polar o-ZrO₂ with 6.25% of the cations replaced by Ge, (111) film, equibiaxial strain +2%, one SQS realization, cell contents Zr₃₀Ge₂O₆₄
functional: r2SCAN+rVV10
remark: not checked against measurements; the polar phase is strongly distorted
mean static relative permittivity at constant strain: 30.7
out-of-plane static dielectric constant at fixed strain: 32.1
direction-averaged optical permittivity: 4.97
static relative permittivity εr along the long axis a at constant strain: 20.5
clamped static relative permittivity along b: 33.3
polar-axis (c) static dielectric constant, strain-clamped: 38.5